crystal & space group & functional & result \\
\hline
Ba$_{3}$Fe$_{2}$O$_{7}$ & I4/mmm, #139 & r2SCAN+U & elastic constant (C11) 189 GPa; elastic constant (C12) 83.4 GPa; elastic constant (C13) 77.6 GPa; elastic constant (C33) 177 GPa; elastic constant (C44) 49.0 GPa; elastic constant (C66) 94.9 GPa \\
AgZnGaTe$_{3}$ & Cm, #8 & r2SCAN+rVV10 & bulk modulus 50 GPa \\
YNb$_{2}$Ru$_{2}$ & I4/mmm, #139 & r2SCAN meta-GGA & electrons per atom (filled shells, Y 4d) 1.8; band centre from the Fermi level (filled shells, Y 4d) -2.01 eV; electrons per atom (filled shells, Nb 4d) 4.1; band centre from the Fermi level (filled shells, Nb 4d) -2.33 eV; electrons per atom (filled shells, Ru 4d) 7.3; band centre from the Fermi level (filled shells, Ru 4d) -2.69 eV \\
TlAc(PO$_{4}$)$_{2}$ & R$\bar{3}$, #148 & r2SCAN meta-GGA & electron density of states mass 0.79 m_e; effective density of conduction states at 300 K 1.8e+19 per cm³; distance to the next conduction band 4.46 eV; hole mass 3.5 m_e; hole density of states mass 12 m_e; effective density of valence states at 300 K 1e+21 per cm³ \\